DFT results

(100) 180° domain wall in orthorhombic Pca21 Hf0.5Zr0.5O2, with the tetragonal pattern kept and the polar layers shifted by half a cell, cations ordered in planes that alternate along c
functional: HSE06 on r2SCAN+rVV10 geometries
remark: not checked against measurements; no true barrier, as the top lies below an end in this method
domain-wall migration barrier for a one-step shift of the whole wall, with O staying in its cation tetrahedron: -4.6 mJ/m²